Calculated properties

NbI5 on Si-terminated NbSi2(10-12) with a preadsorbed N(CH3)2 density of 3.3 × 10¹⁴ cm⁻², surface cell area 1.53 nm²; r²SCAN+rVV10//rev-vdW-DF2 (remark: the same calculation in rev-vdW-DF2 missed its lab check on clean surfaces; the search may have missed a lower arrangement of the layer); adsorption energy, with more negative values meaning stronger binding -2.89 eV
hexafluoroacetylacetone (enol) adsorbed on β-Si3N4(0001) with 6.0 OH and 6.0 NH per nm², coverage 0.67 per nm², intact; ωB97M-V//r²SCAN+rVV10 (remark: not checked against measurements; the surface is metastable, as it has a lower form); Ead (negative values indicate attraction to the surface) -0.82 eV
ethanethiol (EtSH) on the bare (100) facet of NiO, molecular adsorption, coverage 0.73 nm⁻²; RPBE-D3//r²SCAN+rVV10 (remark: not checked against measurements; no Hubbard U); Ead (negative values indicate attraction to the surface) -0.96 eV
(CH3)2NNH2 adsorbed on the Ir(111) surface with 1.9 preadsorbed Cp ligands per nm², surface cell area 1.61 nm²; optB88-vdW//rev-vdW-DF2 (remark: the same calculation in rev-vdW-DF2 missed its lab check on clean surfaces; the layer has a lower arrangement that the search missed); adsorption energy, with more negative values meaning stronger binding -1.42 eV
trisilylamine adsorbed on bare AlN(10-10), coverage 1.08 per nm², intact; HSE06-D3//r²SCAN+rVV10 (remark: not checked against measurements; at best metastable, as a reacted form is lower in r2SCAN+rVV10); Ead (negative values indicate attraction to the surface) -1.60 eV
TaF5 adsorbed on Si(100)-(2×1), with one Cl on each dimer atom, coverage 0.85 per nm², intact; ωB97M-V//r²SCAN+rVV10 (remark: not checked against measurements; counts from the monomer, though the vapour can be largely dimers; at best metastable, as a reacted form is lower in r2SCAN+rVV10); Ead (negative values indicate attraction to the surface) -0.33 eV
AlEt3 adsorbed on fluorinated bixbyite In2O3(111), with 3.4 bridging F per nm², coverage 0.56 per nm², intact; r²SCAN+rVV10 (remark: not checked against measurements; counts from the monomer, though the vapour can be largely dimers; at best metastable, as a reacted form is lower in r2SCAN+rVV10); Ead (negative values indicate attraction to the surface) -2.29 eV
nitrogen adatom on germanium (111) whose top-layer atoms each carry one hydrogen atom, 0.80 adsorbates per nm²; r²SCAN+rVV10 (remark: not checked against measurements; at best metastable, as a reacted form is lower in r2SCAN+rVV10; a bond of the surface opens); Ead (negative values indicate attraction to the surface) -2.56 eV; E_ads (vs. ½ N2) 2.24 eV
trisilylamine adsorbed on fluorinated bixbyite Y2O3(111), with 3.1 bridging F per nm², molecular adsorption, coverage 0.52 nm⁻²; RPBE-D3//r²SCAN+rVV10 (remark: not checked against measurements); Ead (negative values indicate attraction to the surface) -0.93 eV
SiH(NMe2)3 adsorbed on Si0.5Ge0.5(100), with OH on each dimer's Si and H on its Ge, on alternate sides of the row, molecular adsorption, coverage 0.82 nm⁻²; RPBE-D3//r²SCAN+rVV10 (remark: not checked against measurements; one random arrangement of the alloy); Ead (negative values indicate attraction to the surface) -0.74 eV
GaMe3 adsorbed on GaN(10-10), with one F on each top Ga and one H on each top N, molecular adsorption, coverage 1.01 nm⁻²; rev-vdW-DF2//r²SCAN+rVV10 (remark: not checked against measurements; at best metastable, as a reacted form is lower in r2SCAN+rVV10); Ead (negative values indicate attraction to the surface) -0.64 eV
Rh(MeCp)(chd) adsorbed on Rh(111) precovered with 10.2 H per nm², 1.57 nm² cell, chd: 1,3-cyclohexadiene; RPBE//rev-vdW-DF2 (remark: the same calculation in rev-vdW-DF2 missed its lab check on clean surfaces); adsorption energy, with more negative values meaning stronger binding 0.53 eV; coverage-induced change in adsorption energy from the clean surface (positive if weaker) 0.02 eV
Si3H8 adsorbed on Si-terminated NiSi2(111) precovered with 1.7 PF3 per nm², 1.15 nm² cell; optB88-vdW//rev-vdW-DF2 (remark: the same calculation in rev-vdW-DF2 missed its lab check on clean surfaces); adsorption energy, with more negative values meaning stronger binding -0.77 eV; coverage-induced change in adsorption energy from the clean surface (positive if weaker) -0.13 eV
CF2 adsorbed on bare amorphous Al2O3, coverage 0.90 per nm², intact; ωB97M-V//r²SCAN+rVV10 (remark: not checked against measurements; one small patch, and a learned potential made the glass; at best metastable, as a reacted form is lower in r2SCAN+rVV10); Ead (negative values indicate attraction to the surface) -1.46 eV
CH3 on the (321) surface of molybdenum precovered with 6.3 bromine atoms per nm², surface cell area 1.11 nm²; rev-vdW-DF2 (remark: this method missed its lab check on clean surfaces); adsorption energy, with more negative values meaning stronger binding -2.17 eV; coverage-induced change in adsorption energy from the clean surface (positive if weaker) 0.64 eV
SiH2I2 adsorbed on Ru/Si-terminated CsCl-type RuSi(110) precovered with 2.1 tmm per nm², 0.97 nm² cell, tmm: trimethylenemethane; optB88-vdW//rev-vdW-DF2 (remark: the same calculation in rev-vdW-DF2 missed its lab check on clean surfaces; the surface itself rearranges; the layer rearranges into a higher form than its reference, and a lower one may exist; it may split as it lands); adsorption energy, with more negative values meaning stronger binding -1.35 eV; coverage-induced change in adsorption energy from the clean surface (positive if weaker) 0.38 eV